Calculated properties

* ZnWO4 (zinc tungstate) (P2/c, No. 13): PBEsol lowest optical-branch frequency at the BZ center (negative for an imaginary mode) 87.31 cm^-1
* C54 titanium disilicide (Fddd, No. 70): PBEsol lowest optical-branch frequency at the BZ center (negative for an imaginary mode) 189.8 cm^-1
* SnGa2Zn2 (P-3m1, No. 164): PBEsol lowest optical-branch frequency at the BZ center (negative for an imaginary mode) 64.62 cm^-1
* BaSr3Ni4Si4 (I4mm), at 4 GPa: PET-MAD-S 1.6 (machine-learned potential) lowest optical-branch frequency at the BZ center (negative for an imaginary mode) 91.78 cm^-1
* CuBa2O3 (Immm, No. 71): PET-MAD-S 1.6 (machine-learned potential) lowest optical-branch frequency at the BZ center (negative for an imaginary mode) 92.63 cm^-1
* Zn2Co3V (P4/mmm, No. 123): PBEsol lowest optical-branch frequency at the BZ center (negative for an imaginary mode) 135.0 cm^-1
* antifluorite lithium telluride, -0.5% isotropic strain within the (001) plane: PBEsol+D3(BJ) lowest optical-branch frequency at the BZ center (negative for an imaginary mode) 295.2 cm^-1
* Rb2CdF2I2 (I4/mmm), -1.5% biaxial strain in the (001) plane: SOGGA lowest optical-branch frequency at the BZ center (negative for an imaginary mode) 37.71 cm^-1, mean electronic dielectric constant ε_∞ 3.499, n_avg (long-wavelength limit, mean over directions) 1.871, birefringence (n_e − n_o) 0.149
* h-boron nitride, [11-20], [0001] shear strain component = +1.2%: GFN1-xTB (tight binding) lowest optical-branch frequency at the BZ center (negative for an imaginary mode) 10.69 cm^-1
* ordered In0.5Al0.5Sb (Pmm2, No. 25): r2SCAN lowest optical-branch frequency at the BZ center (negative for an imaginary mode) 35.35 cm^-1, lattice thermal conductivity (κ_xx + κ_yy + κ_zz)/3 at 300 K 12.46 W/m·K, lattice thermal conductivity (κ_xx + κ_yy + κ_zz)/3 at 300 K with one isotope per element 12.56 W/m·K
* Al2Cu4HfCa (P-6m2, No. 187): MACE-MPA-0 (machine-learned potential) lowest optical-branch frequency at the BZ center (negative for an imaginary mode) 86.50 cm^-1
* PtV (P2_1/m, No. 11), at the lattice parameters of VNi: PBEsol lowest optical-branch frequency at the BZ center (negative for an imaginary mode) 124.2 cm^-1
* Zn3MgS2Se2 (R3m, No. 160), under uniaxial strain of +1% in the [0001] direction: PBEsol lowest optical-branch frequency at the BZ center (negative for an imaginary mode) 43.81 cm^-1, mean electronic dielectric constant ε_∞ 6.113, n_avg (long-wavelength limit, mean over directions) 2.473, birefringence (n_e − n_o) -0.010
* Al3Cu2 (P-3m1, No. 164), under uniaxial strain of -1% in the [11-20] direction: r2SCAN lowest optical-branch frequency at the BZ center (negative for an imaginary mode) 129.5 cm^-1
* ordered Ti0.2Zr0.8 (I4/m, No. 87): PBEsol lowest optical-branch frequency at the BZ center (negative for an imaginary mode) 89.72 cm^-1, phonon contribution to the basal-plane electrical resistivity at 300 K 55.26 uOhm cm, ρ_c (phonon-limited, 300 K) 57.95 uOhm cm, electron-phonon coupling strength λ 1.125, mean free path of electrons at 300 K 1.545 nm
* In2YNaBr6 (R3, No. 146): PBEsol lowest optical-branch frequency at the BZ center (negative for an imaginary mode) 38.79 cm^-1, mean electronic dielectric constant ε_∞ 4.108, n_avg (long-wavelength limit, mean over directions) 2.027, birefringence (n_e − n_o) -0.051